Calculations on In3Al2P4Sb (Cm) with PBE yield a hole mass (harmonic mean over directions) of 0.323 m_e.

With rSCAN, we obtain for GaB2Al3N6 (P31m) a theoretical widest gap near the Fermi level of 4.399 eV and a theoretical gap between filled and empty levels of 4.399 eV.

Calculations on hexagonal vanadium diboride with AM05 yield a density of states within about 0.4 eV of the Fermi level of 0.388 states/eV per atom.

Calculations on the (10-10) surface of lonsdaleite (C) (P63/mmc) (8.7 Å film, hydrogen-capped) with vdW-DF yield an ionization energy of 3.53 eV.

Calculations on a Hf3TiNb2N6(100) slab (C2/m) (13.4 Å thick film) with PET-OMAD-S (machine-learned potential) yield a surface energy of 1.21 J/m2.

Calculations on the (11-20) surface of Al5PAs3Sb (R3m) (6.1 Å film) with LDA yield an electron affinity of 5.12 eV.

With PBE, we obtain for Zn3Ga2GeO8 (Cm) a density of 5.686 g/cm³, a mean distance to the nearest neighbour of 1.952 Å, a lattice constant a of 17.43 Å, a lattice constant b of 3.193 Å, a lattice constant c of 5.665 Å and a β of the conventional cell of 96.61 °.

With PBE, we obtain for the N_As defect in ZB indium monoarsenide (site fraction 1/16) a lattice constant a of 6.112 Å, a mean distance from the doped site to its 4 nearest neighbours of 2.271 Å and a change in volume per atom of -3.688 %.